First-principles data

Calculations on mercury(II) iodide nitrate (space group Pnma, no. 62) with r2SCAN+rVV10 yield a mean Bader effective charge Q_B of Hg of 0.76 e, a mean Bader effective charge Q_B of N of 0.87 e, a mean Bader effective charge Q_B of I of 0.02 e and a mean Bader effective charge Q_B of O of -0.55 e.

With r2SCAN+U, we obtain for Rb2ZnPu3O12 (space group P-1) a mean Bader effective charge Q_B of Rb of 0.93 e, a mean Bader effective charge Q_B of Zn of 1.48 e, a mean Bader effective charge Q_B of Pu of 2.77 e and a mean Bader effective charge Q_B of O of -0.97 e.

Calculations on Pr2Co7B3 (space group P6/mmm) with r2SCAN meta-GGA yield a mean Bader effective charge Q_B of Pr of 1.40 e, a mean Bader effective charge Q_B of Co of -0.18 e and a mean Bader effective charge Q_B of B of -0.52 e.

Calculations on Ni2RhZn (space group I4/mmm, no. 139) with r2SCAN meta-GGA yield a mean Bader effective charge Q_B of Ni of 0.02 e, a mean Bader effective charge Q_B of Rh of -0.42 e and a mean Bader effective charge Q_B of Zn of 0.38 e.

With r2SCAN meta-GGA, we obtain for Na3AlB4O9 (space group P21/m) a mean Bader effective charge Q_B of Na of 0.89 e, a mean Bader effective charge Q_B of Al of 2.57 e, a mean Bader effective charge Q_B of B of 2.42 e and a mean Bader effective charge Q_B of O of -1.66 e.

Calculations on CaBi2RuO8 (space group P2/m, no. 10) with r2SCAN meta-GGA yield a mean Bader effective charge Q_B of Ca of 1.62 e, a mean Bader effective charge Q_B of Bi of 2.44 e, a mean Bader effective charge Q_B of Ru of 2.11 e and a mean Bader effective charge Q_B of O of -1.08 e.

With r2SCAN meta-GGA, we obtain for ScZrAu2 (space group P4/mmm, no. 123) a mean Bader effective charge Q_B of Sc of 1.65 e, a mean Bader effective charge Q_B of Zr of 1.62 e and a mean Bader effective charge Q_B of Au of -1.63 e.

Calculations on MgAg4 (space group Immm, no. 71) with r2SCAN meta-GGA yield a mean Bader effective charge Q_B of Mg of 1.55 e and a mean Bader effective charge Q_B of Ag of -0.39 e.

Calculations on LaMgIr2Ge2 (space group P-3m1, no. 164) with r2SCAN meta-GGA yield a mean Bader effective charge Q_B of La of 1.64 e, a mean Bader effective charge Q_B of Mg of 1.63 e, a mean Bader effective charge Q_B of Ir of -1.55 e and a mean Bader effective charge Q_B of Ge of -0.09 e.

With r2SCAN meta-GGA, we obtain for Sr3Ca2(PO4)3F (space group P1) a mean Bader effective charge Q_B of Sr of 1.68 e, a mean Bader effective charge Q_B of Ca of 1.67 e, a mean Bader effective charge Q_B of P of 3.86 e, a mean Bader effective charge Q_B of O of -1.59 e and a mean Bader effective charge Q_B of F of -0.86 e.

With r2SCAN+rVV10, we obtain for C11H10N2O5S (space group P-1) a mean Bader effective charge Q_B of C of 0.38 e, a mean Bader effective charge Q_B of H of 0.09 e, a mean Bader effective charge Q_B of O of -1.27 e, a mean Bader effective charge Q_B of N of -1.31 e and a mean Bader effective charge Q_B of S of 3.85 e.

With r2SCAN meta-GGA, we obtain for TiAuGa2 (space group P4/mmm, no. 123) a mean Bader effective charge Q_B of Ti of 1.32 e, a mean Bader effective charge Q_B of Au of -1.19 e and a mean Bader effective charge Q_B of Ga of -0.07 e.

Calculations on TlAgTe3 (space group C2/c) with r2SCAN+rVV10 yield a mean Bader effective charge Q_B of Tl of 0.50 e, a mean Bader effective charge Q_B of Ag of 0.11 e and a mean Bader effective charge Q_B of Te of -0.20 e.

With r2SCAN meta-GGA, we obtain for K3ScIn2O6 (space group C2/m, no. 12) a mean Bader effective charge Q_B of K of 0.82 e, a mean Bader effective charge Q_B of Sc of 2.10 e, a mean Bader effective charge Q_B of In of 1.87 e and a mean Bader effective charge Q_B of O of -1.38 e.

Calculations on LiPd4P2 (space group Cmmm, no. 65) with r2SCAN meta-GGA yield a mean Bader effective charge Q_B of Li of 0.90 e, a mean Bader effective charge Q_B of Pd of -0.19 e and a mean Bader effective charge Q_B of P of -0.07 e.

With r2SCAN+U, we obtain for Sr3Ca5Mn7FeO24 (space group Cm) a mean Bader effective charge Q_B of Sr of 1.62 e, a mean Bader effective charge Q_B of Ca of 1.62 e, a mean Bader effective charge Q_B of Mn of 2.02 e, a mean Bader effective charge Q_B of Fe of 1.98 e and a mean Bader effective charge Q_B of O of -1.21 e.

Calculations on C6H4Cl2CuN2S (space group P21/m, no. 11) with r2SCAN+rVV10 yield a mean Bader effective charge Q_B of Cu of 1.08 e, a mean Bader effective charge Q_B of C of 0.16 e, a mean Bader effective charge Q_B of N of -1.36 e, a mean Bader effective charge Q_B of H of 0.10 e, a mean Bader effective charge Q_B of S of 1.51 e and a mean Bader effective charge Q_B of Cl of -0.62 e.

Calculations on Rb3Mg2US6 (space group C2/m, no. 12) with r2SCAN+rVV10 yield a mean Bader effective charge Q_B of Rb of 0.79 e, a mean Bader effective charge Q_B of Mg of 1.71 e, a mean Bader effective charge Q_B of U of 2.21 e and a mean Bader effective charge Q_B of S of -1.34 e.

With r2SCAN+rVV10, we obtain for N2S3O2 (space group C2/c, no. 15) a mean Bader effective charge Q_B of N of -1.51 e, a mean Bader effective charge Q_B of S of 1.85 e and a mean Bader effective charge Q_B of O of -1.27 e.

With r2SCAN meta-GGA, we obtain for Zr2Rh (space group I4/mcm, no. 140) a mean Bader effective charge Q_B of Zr of 0.99 e and a mean Bader effective charge Q_B of Rh of -1.98 e.

Calculations on CsRu(PO4)2 (space group P-3, no. 147) with r2SCAN meta-GGA yield a mean Bader effective charge Q_B of Cs of 0.93 e, a mean Bader effective charge Q_B of Ru of 2.29 e, a mean Bader effective charge Q_B of P of 3.87 e and a mean Bader effective charge Q_B of O of -1.37 e.

Calculations on La12MgNi5 (space group Immm) with r2SCAN meta-GGA yield a mean Bader effective charge Q_B of La of 0.71 e, a mean Bader effective charge Q_B of Mg of -1.01 e and a mean Bader effective charge Q_B of Ni of -1.49 e.

Calculations on CaLaNi8B2 (space group P6/mmm, no. 191) with r2SCAN meta-GGA yield a mean Bader effective charge Q_B of Ca of 1.33 e, a mean Bader effective charge Q_B of La of 1.41 e, a mean Bader effective charge Q_B of Ni of -0.27 e and a mean Bader effective charge Q_B of B of -0.30 e.

With r2SCAN meta-GGA, we obtain for Ca6MgZn2 (space group Immm, no. 71) a mean Bader effective charge Q_B of Ca of 1.14 e, a mean Bader effective charge Q_B of Mg of -2.23 e and a mean Bader effective charge Q_B of Zn of -2.30 e.

Calculations on ZrFe4B2 (space group P42/mnm) with r2SCAN meta-GGA yield a mean Bader effective charge Q_B of Zr of 1.66 e, a mean Bader effective charge Q_B of Fe of 0.07 e and a mean Bader effective charge Q_B of B of -0.97 e.

Calculations on Y2BiTeO8 (space group Cmmm, no. 65) with r2SCAN meta-GGA yield a mean Bader effective charge Q_B of Y of 2.28 e, a mean Bader effective charge Q_B of Bi of 2.21 e, a mean Bader effective charge Q_B of Te of 3.43 e and a mean Bader effective charge Q_B of O of -1.28 e.

Calculations on CrSbO2F6 (space group P-1, no. 2) with r2SCAN+U+rVV10 yield a mean Bader effective charge Q_B of Cr of 2.31 e, a mean Bader effective charge Q_B of Sb of 3.31 e, a mean Bader effective charge Q_B of O of -0.93 e and a mean Bader effective charge Q_B of F of -0.63 e.

With r2SCAN meta-GGA, we obtain for Pd3Cu2Ga (space group Cmmm, no. 65) a mean Bader effective charge Q_B of Pd of -0.37 e, a mean Bader effective charge Q_B of Cu of 0.22 e and a mean Bader effective charge Q_B of Ga of 0.67 e.

Calculations on Pa3N4Se (space group P4/mmm, no. 123) with r2SCAN meta-GGA yield a mean Bader effective charge Q_B of Pa of 2.45 e, a mean Bader effective charge Q_B of N of -1.54 e and a mean Bader effective charge Q_B of Se of -1.20 e.

With r2SCAN+rVV10, we obtain for HgCdCl4 (space group C2/m) a mean Bader effective charge Q_B of Hg of 0.95 e, a mean Bader effective charge Q_B of Cd of 1.21 e and a mean Bader effective charge Q_B of Cl of -0.54 e.

With r2SCAN+rVV10, we obtain for C6H10N6O4 (space group P-1, no. 2) a mean Bader effective charge Q_B of C of 1.44 e, a mean Bader effective charge Q_B of H of 0.44 e, a mean Bader effective charge Q_B of O of -1.26 e and a mean Bader effective charge Q_B of N of -1.33 e.

Calculations on Sc5Ge3C (space group P63/mcm) with r2SCAN meta-GGA yield a mean Bader effective charge Q_B of Sc of 1.56 e, a mean Bader effective charge Q_B of Ge of -1.91 e and a mean Bader effective charge Q_B of C of -2.06 e.